Computed values

| Crystal | Space group | Case | Method | Remark | Result |
|---|---|---|---|---|---|
| MgScTaO₅ | Amm2, orthorhombic | S_O (site 2 of 6), 1 in 30 | r2SCAN+rVV10 | doubtful: it includes the strain energy of another functional's geometry | substitution energy 4.74 eV |
| LaRhPdSbAs | P4/nmm | (100) surface, 8.9 Å film | DFT-PBEsol | - | surface formation energy 1.16 J/m² |
| SrPt₃ | C2/m, monoclinic | Au_Pt (site 2 of 3), 1 in 27 | DFT-HSE06 | doubtful: it includes the strain energy of another functional's geometry | substitution energy 0.09 eV |
| β-Ga₂O₃ | C2/m, monoclinic | Ta_Ga (4-fold site), 1 in 16 | SCAN+rVV10 | doubtful: the moment doesn't fit the electron count, so bands are partly filled on this k-mesh | net spin magnetic moment per cell 0.889 μB; max. atomic spin moment ms 0.657 μB |
| HfSnGe₂O₈ | Cmmm, orthorhombic | - | r2SCAN+rVV10 | - | average volume per atom 10.7 A^3/atom |
| YScCu | - | (110) film, about 12 Å thick (on the ordered crystal's own axes) | DFT-r2SCAN | - | near-Fermi-level density of states (DOS, window half-width ≈ 0.2 eV) 1.315 states/eV per atom |
| YZn₂Ge₂ | Cmcm, orthorhombic | (001)-oriented surface, 4.0 Å film | PET-MAD-S 1.6 (machine-learned potential) | - | surface formation energy 0.88 J/m² |
| ZrPdAg | P63/mmc | - | HSE03 | - | near-Fermi-level density of states (DOS, window half-width ≈ 0.2 eV) 0.615 states/eV per atom |
| Ba₂PbSrO₄ | Cmmm, orthorhombic | - | r2SCAN+rVV10 | doubtful | harmonic mean of the directional hole effective masses 0.836 m_e |
| Ba₂MnPt₃Sn₄ | P-4m2, tetragonal | V_Sn⁰ (site 2 of 3), 30-atom cell, from the pure elements | DFT (LDA) | doubtful: it includes the strain energy of another functional's geometry | energy of formation 2.68 eV |
| Ti3MoC4 | I4/mmm | (100) surface, 4.3 Å film | DFT-r2SCAN | - | mean NN distance 2.090 Å; vertical distance between the film's topmost and bottommost nuclei 2.189 Å; minimum nearest-neighbour distance 2.019 Å |
| KNaTlPO₄ | I-4, tetragonal | - | DFT-HSE06 | - | theoretical band gap Eg 4.91 eV |
| FeCo5Ga4 | P4/mmm | (110) surface, 6.0 Å film | DFT-PBEsol | - | near-Fermi-level density of states (DOS, window half-width ≈ 0.2 eV) 0.845 states/eV per atom; spin polarization around the Fermi energy -26.35 %; max. atomic spin moment ms 2.860 μB |
| Zr₅ScFe₄Cu₂ | I4/mmm, tetragonal | - | DFT-r2SCAN | doubtful: the average over energy may be far from the value at the Fermi level itself, and can even change the other way | near-Fermi-level density of states (DOS, window half-width ≈ 0.4 eV) 0.613 states/eV per atom |
| Cu₂HgGeSSe₃ | Cm, monoclinic | (010)-oriented surface, 16.1 Å film | DFT-PBEsol | - | surface formation energy 0.51 J/m² |
| Cs₂KMoBrCl₅ | I4mm, tetragonal | - | DFT-HSE06 | - | max. atomic spin moment ms 2.538 μB; Cs₂KMoBr₆–Cs₂KMoCl₆ mixing energy (Fm-3m endmembers as reference) 1.981 meV/atom |